When ScHfZr2 (space group P4/mmm) is calculated with HSE12s, the DOS within ~0.4 eV of E_F is 1.144 states/eV per atom. We ran HISS on a neutral S vacancy in Zr4C2SbS (space group P-6m2) (32-atom cell) and found that its DOS within ~0.4 eV of E_F is 0.316 states/eV per atom. We ran LDA on a neutral Pt antisite on the Co site in intermetallic Sc2Co3Pt (space group R-3m) (24 atoms/cell) and found that its DOS within ~0.4 eV of E_F is 1.107 states/eV per atom, its spin polarisation near the Fermi level is -22.91 %, its M_tot per cell is 6.826 μB and its highest spin magnetic moment among all atomic sites is 0.732 μB. We ran HSE06 on intermetallic YNi3Al2 (space group Cmmm) and found that its DOS within ~0.4 eV of E_F is 0.486 states/eV per atom. When La2Pd4Ge3As (space group P4mm) is calculated with rVV10, the DOS within ~0.4 eV of E_F is 0.525 states/eV per atom. When Cu substituting for Mg in AlB2-type MgB2 (space group P6/mmm) (12.5% Cu) is calculated with PBEsol, the DOS within ~0.4 eV of E_F is 0.226 states/eV per atom. When GaAl2N2As (space group P3m1) is calculated with SCAN, the DOS within ~0.4 eV of E_F is 0.114 states/eV per atom. We ran HSEsol on Sc on the Pt site (next to 12 Pt) in intermetallic Pt7Cu (space group Fm-3m) (1 in every 28 substituted) and found that its DOS within ~0.4 eV of E_F is 0.719 states/eV per atom.